Simulation summary

Task: estimate the PBEsol ΔSCF on r2SCAN+rVV10 geometries result for a surface Mg atom (bonded to 5 O, and to F of the adsorbate; level with the adsorbate-free surface's top heavy atom; one of 2 alike) beside intact adsorbed BF3 on MgO(100) (clean surface) (adsorbed at a surface density of 0.71 × 10¹⁴ per cm²) (remark: its lab check passed, but had no case like this).
Answer: Mg 2p3/2 chemical shift referenced to the substrate's own Mg 2p3/2 line 0.81 eV